Simulation summary

With GGA-PBEsol, we obtain for Sc2FeO3S (space group P-6m2) (spins alternating (0001) planes) a magnetic moment of 0.00 μB/atom.

With GGA-PBEsol, we obtain for Mn3Ir2Al3 (space group #187) a magnetic moment of 1.23 μB/atom.

With DFT-LDA, we obtain for FePt2Pd (space group #123) a magnetic moment of 1.05 μB/atom.

Calculations on MgMnCo2Ag2 (space group #11) with GGA-PBEsol yield a magnetic moment of 0.82 μB/atom.

With BLYP, we obtain for Fe2CoMn (space group #160) (fixed Fe2CoPt cell) a magnetic moment of 2.49 μB/atom.

With PBE+U, we obtain for Na3Fe2F7 (space group I4/mmm) a magnetic moment of 0.00 μB/atom.

Calculations on Co5CuSn2 (space group Pmm2) with GGA-PBE yield a magnetic moment of 0.61 μB/atom.

With r²SCAN, we obtain for RbPdCoF5 (space group Imma) a magnetic moment of 0.36 μB/atom.

With DFT-LDA, we obtain for MoReS3Se (space group #156) a magnetic moment of 0.00 μB/atom.

With GGA-PBE, we obtain for cubic perovskite SrVO3 (+1% biaxial (111) strain at constant perpendicular cell length) a magnetic moment of 0.00 μB/atom.

With GGA-PBEsol, we obtain for ordered Zr0.5Ti0.5VO4 (space group #21) (-1% strain applied along the [100] axis) a magnetic moment of 0.16 μB/atom.

Calculations on CoNi2Cu2 (space group #139) with GGA-PBE yield a magnetic moment of 0.49 μB/atom.